DFT results

According to DD-RSH-CAM, manganese at the hafnium position (MnHf) in o-HfO$_2$ in Pca2$_1$ (remark: this charge state isn't settled) has a d$_{min}$(Mn–O), q = +3 of 1.85 Å, a manganese displacement from the lattice site in the +3 charge state of 0.39 Å, a d$_{min}$(Mn–O), q = +1 of 1.87 Å, a manganese displacement from the lattice site in the +1 charge state of 0.39 Å, a d$_{min}$(Mn–O), q = 0 of 1.85 Å and a manganese displacement from the lattice site in the 0 charge state of 0.31 Å.